DFT results

a-InGaZnO4, Zn atom (bonded to 5 O; 3.91 Å from the defect) at interstitial H (charge -1; as H on metal; nearest metals Zn at 1.6 Å, In at 1.9 Å, Zn at 2.6 Å, Ga at 3.0 Å and In at 3.3 Å) | LAK on r2SCAN geometries (remark: such values missed their lab check; a learned potential made the glass; usually not the lowest form at this charge) | quadrupole coupling C_Q of ⁶⁷Zn: 23.9 MHz
SiO2 (amorphous), reaction Si-O + CH3OH → Si-OCH3 + H-O of one molecule with one Si-O bond, lowest found in a search over such bonds | r2SCAN on r2SCAN+rVV10 geometries (remark: barely checked against measurements; a learned potential made the glass; probably about 0.2 eV too low, to judge by coupled cluster on molecules) | transition-state energy (relative to the free gas and the empty glass): 0.52 eV